Compound	Case	Theory	Remark	Result
amorphous InZnO_x (In/Zn = 2/1)	In atom (bonded to 6 O at 2.09 to 2.30 Å), pristine, quenched model 6	LAK on r²SCAN geometries	such values missed their lab check, which had only other elements; a learned potential made the glass	¹¹⁵In C_Q -132 MHz
Si(111) slab with every first-layer Si terminated by a single CH$_{3}$	N atom (in N2O; bonded to N and O) of reacted N2O (turned into CH3N2O (with CH3 from the slab, on Si)), adsorbed at an areal density of 0.87/nm²	r²SCAN ΔSCF on r²SCAN+rVV10 geometries	other products may be lower; less sure, as electrons probably drifted into a level that the hole pulls down	E$_{B}$(N 1s) (adsorbate-free surface E$_{vac}$ = 0, calibrated to one experimental line) 404.70 eV